DFT results

Compound & Symmetry & Functional & Result \\
\hline
BeCaBr$_4$ & Cmcm & r2SCAN & electronic permittivity 3.08; lowest optical vibration 31 cm⁻¹; highest vibration at Γ, with the longitudinal shift 599 cm⁻¹; total width of the hyperbolic ranges 194 cm⁻¹ \\
Sr4BiSbO & I4mm & r2SCAN & electronic permittivity 7.58; lowest optical vibration at Γ 60 cm⁻¹; highest vibration at Γ, with the longitudinal shift 323 cm⁻¹; mean frequency of the polar vibrations 100 cm⁻¹ \\